Simulation summary

We ran RPBE on PBEsol geometries on substitutional Pt on the Mo site at the 1/2⟨111⟩ screw dislocation in molybdenum [Im-3m] (Burgers vector 1/2⟨111⟩, line along ⟨111⟩, one defect per 8.1 Å of line) (remark: the same calculation in r2SCAN missed its lab check in other metals) and found that its dislocation binding energy Eb (Eb > 0 means attraction) is 1.01 eV. We ran r2SCAN meta-GGA on O migration by the interstitial mechanism in W [Im-3m] (path: the lowest for long-range travel) (remark: the same calculation in PBEsol missed its lab check) and found that its lowest principal component of the activation elastic dipole tensor, transition state minus the orientation average of the ground state (positive if the crystal expands) is -10.0 eV, its intermediate principal component of the activation elastic dipole, saddle point minus orientation-averaged ground state (positive if it expands the crystal) is -2.6 eV and its largest principal value of the saddle-point elastic dipole tensor relative to the orientationally averaged ground-state dipole tensor (positive for lattice expansion) is 9.2 eV. We ran HSE06 hybrid DFT on a C interstitial defect in monoclinic zirconia [P2_1/c] (charge -1, spin 1/2, about C1 symmetry, nucleus: Zr with 7 O at 2.13 to 2.33 Å and 1 C at 2.19 Å, 2.19 Å from the atom with the most spin) (remark: this charge is never the stable one; the isotropic part is numerically unsure by about 3 MHz; the isotropic part lacks core polarization) and found that its a_iso(⁹¹Zr) is -8.82 MHz. When N at a vacancy trap on the Os sublattice of AlOs [Pm-3m] (N next to 2 Al and 3 Os, including the vacancy's formation, N taken from N2 gas, removed Os referred to the pure element) is calculated with PBEsol on rescaled r2SCAN geometries (remark: not checked against measurements), the energy of solution ΔE_sol (ZPE not included) is 1.74 eV and the solution energy including r2SCAN zero-point energy is 1.78 eV. When the gas-phase reaction ZrF3Cl → ZrF3 + Cl is calculated with CCSD(T)//PBE0-D3(BJ) (remark: not checked against measurements), the enthalpy of bond dissociation at 298 K is 489.7 kJ mol⁻¹. We ran ωB97M-V/SMD//B3LYP-D4 on Ge–Si oxidation by HO2⁻(aq) in SiGe modeled as the GeH(SiH3)F-SiH3 cluster (3 further explicit waters, etchant at 1 mol/L, multistep oxidation) (remark: this method missed its lab check; no saddle was found, so a constrained structure stands in for it) and found that its G(TS1) − G(separated reactants) for Ge–O formation at 25 °C is 21.8 kJ mol⁻¹. When NCCN adsorbed on Ru(0001) is calculated with rev-vdW-DF2, the adsorbate net charge from Bader charge analysis is -1.01 e, the adsorbate-induced work function change, one adsorbate per 1.02 nm² is 0.76 eV and the highest adsorbate normal-mode frequency (harmonic approximation) is 2190 cm⁻¹. We ran r2SCAN meta-GGA on an O atom (bonded to 4 In; 3.56 Å from the defect) at an O vacancy (charge +2; the missing O was bonded to 3 In; nearest metals In at 2.4 Å, In at 2.6 Å, In at 2.9 Å, In at 2.9 Å and Zn at 3.2 Å) in amorphous multicomponent oxide with In, Ga and Zn cations in a mole ratio of 10:1:1 (remark: such values missed their lab check; a learned potential made the glass) and found that its electric quadrupole coupling constant C_Q of the O-17 nucleus is 1.82 MHz and its electric-field-gradient (EFG) asymmetry η is 0.44. We ran LAK on r2SCAN geometries on an O atom (bonded to 2 In and 2 Zn; 2.62 Å from the defect) at an O vacancy (charge +2; the missing O was bonded to 1 In and 4 Zn; nearest metals Zn at 2.0 Å, Zn at 2.0 Å, In at 2.3 Å, Zn at 2.8 Å and Zn at 2.9 Å) in amorphous In-Zn oxide (In:Zn = 1:3) (remark: such values missed their lab check; a learned potential made the glass; the sign means little, as η is near 1) and found that its electric quadrupole coupling constant C_Q of the O-17 nucleus is -2.23 MHz. When F on O's site in amorphous In-Ga-Zn oxide (In:Ga:Zn = 3:1:1) (at an O site originally bonded to In at 2.09 Å, In at 2.12 Å, In at 2.15 Å, Fermi level at the conduction band minimum, against ½F2 and ½O2) is calculated with DD-PBE0 (remark: a learned potential made the glass; not checked against measurements; one site in one model), the formation energy in charge state +1 is -1.37 eV. When a free-standing 0.66 nm thick (100) film of Nb [Im-3m] (4 atomic layers, 300 K, current along [011]) is calculated with RPBE on rescaled r2SCAN geometries (remark: not checked against measurements; functionals differ widely on its moments), the Sharvin conductance per unit width with EF shifted by -0.2 eV is 9.92 G₀/nm, the Sharvin conductance per unit width with EF shifted by -0.1 eV is 9.45 G₀/nm, the Sharvin conductance per unit width with EF shifted by +0.1 eV is 10.2 G₀/nm and the Sharvin conductance per unit width with EF shifted by +0.2 eV is 10.2 G₀/nm. When a Zn atom (bonded to 4 O at 1.92 to 2.06 Å) in amorphous multicomponent oxide with In, Ga and Zn cations in a mole ratio of 1:1:2 (defect-free, quenched sample 3) is calculated with HSE06 on r2SCAN geometries (remark: such values missed their lab check; a learned potential made the glass), the ⁶⁷Zn NMR quadrupolar coupling parameter C_Q is 29.8 MHz. We ran DFT (PBEsol) on antipolar orthorhombic (Pbca) HfO2 with Ti on 18.8% of the cation sites (stress-free, one quasi-random Hf26Ti6O64 cell) (remark: not checked against measurements) and found that its shortest edge length of the pseudo-cubic unit cell is 4.933 angstrom, its pseudocubic lattice parameter bpc, with apc ≤ bpc ≤ cpc is 5.001 angstrom and its longest pseudocubic lattice constant is 5.170 angstrom. We ran DLPNO-CCSD(T)/CBS//B3LYP-D4 plus ωB97M-V/SMD solvation on the Si–Cl bond-breaking reaction of Si(OH)3-Cl with water in the aqueous phase (3 further explicit waters, in pure water, associative path) (remark: this method missed its lab check) and found that its ΔG of the reactant complex vs. separated reactants (25 °C) is 5.9 kJ mol⁻¹, its G(TS1) − G(separated reactants) for Si–O formation at 25 °C is 43.9 kJ mol⁻¹, its ΔG(separated reactants → intermediate adduct) at 25 °C is 23.8 kJ mol⁻¹, its G(TS2) − G(separated reactants) for the Si–Cl bond-breaking step at 25 °C is 28.0 kJ mol⁻¹ and its Gibbs free energy of the product complex relative to the separated reactants at 25 °C is -14.4 kJ mol⁻¹. We ran HSE06 on r2SCAN geometries on an In atom (bonded to 5 O; to 6 O without the defect; 2.35 Å from the defect) at an O vacancy (charge +2; the missing O was bonded to 2 In and 1 Ga; nearest metals In at 2.1 Å, In at 2.4 Å, Ga at 2.6 Å, Ga at 3.6 Å and In at 3.7 Å) in amorphous In-Ga-O with In:Ga = 1:1 (remark: such values missed their lab check, which had only other elements; a learned potential made the glass; includes a lasting rearrangement of the glass) and found that its ¹¹⁵In NQCC (C_Q) is 224 MHz. We ran ωB97M-V//ωB97X-D3(BJ) on the gas-phase dissociation TiCp(OMe)2⁺ → TiCp(OMe)⁺ + OCH3 (remark: not checked against measurements) and found that its fragmentation energy at 0 K is 3.77 eV.